Computed values

According to r2SCAN, Y5RuIr2 (#55) has a L* of 77, an a* of 0.00, a color parameter b* of -2 and a CIELAB chroma C* of 2.
At the r²SCAN+rVV10 level, SrLaI4 (#15) shows a L* of 42, an a* of 3, a color parameter b* of 1 and a CIELAB chroma C* of 3.
At the r2SCAN level, SrAu12Al6 (#166) shows a L* of 91, an a* of -1, a color parameter b* of 5 and a CIELAB chroma C* of 5.
According to r2SCAN, RuIr2Zn (#123) has a L* of 84, an a* of 3, a color parameter b* of -2 and a CIELAB chroma C* of 4.
At the r2SCAN level, C15 Laves phase CeMg2 shows a L* of 82, an a* of 3, a color parameter b* of 7 and a CIELAB chroma C* of 7.
According to r2SCAN, Pt4Cu3Ge (#139) has a L* of 80, an a* of 2, a color parameter b* of 1 and a CIELAB chroma C* of 3.
At the r2SCAN level, ordered Ta0.5Nb0.5Ir (#123) shows a L* of 78, an a* of -3, a color parameter b* of -6 and a CIELAB chroma C* of 7.
According to r2SCAN, La2Pd3PtIn2 (#156) has a L* of 69, an a* of 13, a color parameter b* of -1 and a CIELAB chroma C* of 13.
According to r2SCAN, Sc2MgPd2Zn2 (#12) has a L* of 79, an a* of 0.00, a color parameter b* of 9 and a CIELAB chroma C* of 9.
At the r2SCAN level, SrPd4Sn2 (#136) shows a L* of 80, an a* of 1, a color parameter b* of 5 and a CIELAB chroma C* of 5.
At the r²SCAN+rVV10 level, La2PSe (#59) shows a L* of 54, an a* of -8, a color parameter b* of -9 and a CIELAB chroma C* of 12.
At the r2SCAN level, V4WRu5 (#123) shows a L* of 82, an a* of 0.00, a color parameter b* of -2 and a CIELAB chroma C* of 2.
According to r2SCAN, Ca2ScPt4Si3 (#115) has a L* of 73, an a* of -3, a color parameter b* of 5 and a CIELAB chroma C* of 6.
According to r2SCAN, Ca3CuGa3Sn2 (#189) has a L* of 84, an a* of 1, a color parameter b* of 5 and a CIELAB chroma C* of 5.
According to r2SCAN, YbMn2Si2 (#139) has a L* of 78, an a* of -6, a color parameter b* of 8 and a CIELAB chroma C* of 10.
At the r²SCAN+U level, PrNiO3 (#167) shows a L* of 47, an a* of 8, a color parameter b* of 7 and a CIELAB chroma C* of 11.
At the r2SCAN level, Mg6Pt5Cu (#10) shows a L* of 84, an a* of 2, a color parameter b* of 1 and a CIELAB chroma C* of 2.
At the r2SCAN level, Sr3In9Al2 (#71) shows a L* of 86, an a* of -1, a color parameter b* of -1 and a CIELAB chroma C* of 2.
At the r2SCAN level, ScMg2Pt3 (#123) shows a L* of 84, an a* of -1, a color parameter b* of 7 and a CIELAB chroma C* of 7.
According to r²SCAN+rVV10, platinum ditelluride (#63) has a L* of 84, an a* of 0.00, a color parameter b* of 2 and a CIELAB chroma C* of 2.
At the r2SCAN level, AgAu8Ga2 (#12) shows a L* of 89, an a* of -1, a color parameter b* of 11 and a CIELAB chroma C* of 11.
According to r2SCAN, YAuAl2 (#63) has a L* of 80, an a* of -2, a color parameter b* of 1 and a CIELAB chroma C* of 2.
According to r2SCAN, YScPdAu (Amm2) has a L* of 77, an a* of 0.00, a color parameter b* of 9 and a CIELAB chroma C* of 9.
According to r²SCAN+rVV10, zirconium monochloride (#166) has a L* of 66, an a* of -1, a color parameter b* of -6 and a CIELAB chroma C* of 6.
At the r2SCAN level, LaNiSi (#198) shows a L* of 80, an a* of -1, a color parameter b* of 12 and a CIELAB chroma C* of 12.
According to r2SCAN, TiAsSe (#71) has a L* of 75, an a* of 2, a color parameter b* of -4 and a CIELAB chroma C* of 4.
At the r2SCAN level, Pd2Au5Zn5 (#12) shows a L* of 83, an a* of 7, a color parameter b* of 11 and a CIELAB chroma C* of 13.
According to r2SCAN, Y4NiB14 (#128) has a L* of 72, an a* of -1, a color parameter b* of 11 and a CIELAB chroma C* of 11.
At the r²SCAN+rVV10 level, HfNbTe4 (#164) shows a L* of 65, an a* of 9, a color parameter b* of 7 and a CIELAB chroma C* of 12.
According to r2SCAN, Li6Eu2P5 (#139) has a L* of 59, an a* of 0.00, a color parameter b* of -8 and a CIELAB chroma C* of 8.
According to r2SCAN, ZnAl2 (#164) has a L* of 94, an a* of 0.00, a color parameter b* of -1 and a CIELAB chroma C* of 1.
At the r2SCAN level, VW (#11) shows a L* of 79, an a* of 0.00, a color parameter b* of 1 and a CIELAB chroma C* of 1.